First-principles data

At the PBEsol+DMFT level, MgPtPd2 [P4/mmm] shows a largest local d moment surviving at long times in the paramagnet of 0.045 μB, a highest instantaneous on-site magnetic moment of the d electrons of 0.614 μB and an effective mass enhancement of 1.036. According to PBEsol+DMFT, cubic ZnIrNbMg [F-43m] has a largest local d moment surviving at long times in the paramagnet of 0.000 μB and a highest instantaneous on-site magnetic moment of the d electrons of 1.763 μB. At the PBEsol+DMFT level, tetragonal AlCo2Cr [I4/mmm] shows a largest local d moment surviving at long times in the paramagnet of 2.238 μB and a highest instantaneous on-site magnetic moment of the d electrons of 2.840 μB. According to PBEsol+DMFT, cubic Co5Zr [F-43m] has a largest local d moment surviving at long times in the paramagnet of 1.530 μB and a highest instantaneous on-site magnetic moment of the d electrons of 1.829 μB. According to PBEsol+DMFT, trigonal InCo2Ge2 [P-3m1] has a largest local d moment surviving at long times in the paramagnet of 0.112 μB, a highest instantaneous on-site magnetic moment of the d electrons of 1.358 μB and an effective mass enhancement of 1.356. At the PBEsol+DMFT level, trigonal Al2Co2Si [P-3m1] (-1% uniaxial strain along [0001]) shows a largest local d moment surviving at long times in the paramagnet of 0.108 μB, a highest instantaneous on-site magnetic moment of the d electrons of 1.311 μB and an effective mass enhancement of 1.266. At the PBEsol+DMFT level, cubic LiPd7 [Fm-3m] (on the lattice of Pd7Ni) shows a largest local d moment surviving at long times in the paramagnet of 0.108 μB, a highest instantaneous on-site magnetic moment of the d electrons of 0.703 μB and an effective mass enhancement of 1.220. According to PBEsol+DMFT, corundum vanadium sesquioxide [R-3c] (+1% biaxial strain in the (11-20) plane) has a largest local d moment surviving at long times in the paramagnet of 1.113 μB, a highest instantaneous on-site magnetic moment of the d electrons of 1.895 μB and an effective mass enhancement of 3.145.